Computed values

At the rev-vdW-DF2 level, an ordered monolayer of the alcohol C4H10O (R-OH → RO* + H*, R = butyl, H* on a surface anion) on anatase-type TiO<sub>2</sub> with a clean exposed (101) plane (grafting density 3.45 molecules/nm², 2 per simulation cell) (remark: protons moved, so the layer isn't quite the equation's product) shows a n(gauche) for the tail bonds of 0 per cell, a mean molecule–substrate bond count of 1 per molecule and a mean bonding distance between oxygen in the molecule and titanium in the surface of 2.25 angstrom. According to ωB97M-V//ωB97X-D3(BJ), the gas-phase dissociation Ir(Me-amd)(C2H4) → Ir(Me-amd) + C2H4 (Me-amd: N,N'-dimethylacetamidinato) (remark: not checked against measurements) has a bond strength (BDE, 0 K) of 2.57 eV. According to rev-vdW-DF2, SiF<sub>2</sub>N(CH<sub>3</sub>)<sub>2</sub>* → N(CH<sub>3</sub>)<sub>2</sub>* + SiF<sub>2</sub>* on Si-terminated tetragonal MoSi<sub>2</sub>(112) has a N-Si separation at the saddle point for the dissociating bond of 2.54 angstrom, a rigid-slab imaginary frequency at the first-order saddle point, given as a positive number of 80 cm-1, a q<sub>Bader</sub>(ads) at the TS of -0.67 e and a ΔZPE‡ (forward) of -0.04 eV. According to RPBE + defect scattering theory, a substitutional Cl impurity at the Al site in Cu3Al [Pmmn] (a < b setting) (remark: not checked against measurements) has a Δρ<sub>0</sub>,avg/c in the dilute limit of 13.5 μΩ cm per at.%. According to r2SCAN, the 11 O atoms (those within 4 Å of the defect) at an O vacancy (charge +2; the missing O was bonded to 2 In, 1 Ga and 1 Zn; nearest metals In at 2.3 Å, Zn at 2.4 Å, In at 2.5 Å, Ga at 2.8 Å and Zn at 3.3 Å) in non-crystalline InGaZnO<sub>4</sub> (remark: not checked against measurements; a learned potential made the glass; without the cell's charged background, about 0.2 eV higher per unit of positive charge) has an average initial-state O 1s core-level binding energy shift relative to the same atoms in the defect-free structure of 0.17 eV. At the r2SCAN + Boltzmann transport level, Al shows an electron mean free path at 295 K, ρλ/ρ<sub>ph</sub> of 24.7 nm and a current-weighted electron MFP at 295 K of 27.0 nm. According to r2SCAN with spin–orbit coupling + Boltzmann transport with a constant mean free path, monoclinic La<sub>4</sub>Si<sub>4</sub>I<sub>3</sub> [C2/m, monoclinic] (structure optimized with r2SCAN, axes chosen so that a > c > b) (remark: the same calculation in r2SCAN missed its lab check; without dispersion, so weakly bound layers or chains may lie too far apart; may not be converged; so anisotropic that a polycrystal's value can lie far from the mean; numerically unsure, as it hardly conducts in one direction) has an orientation-averaged normal Hall coefficient at 295 K (low field, negative for n-type conduction) of -8.65 ×10⁻¹⁰ m³/C. At the PBEsol level, the Σ65 (740)[001] symmetric tilt grain boundary in diamond-cubic Si (remark: from thin grains and few k-points, so it can be tenths of an eV off) shows a highest occupied eigenvalue relative to the bulk VBM of -0.01 eV and a lowest unoccupied state energy referenced to the bulk conduction-band minimum of 0.10 eV.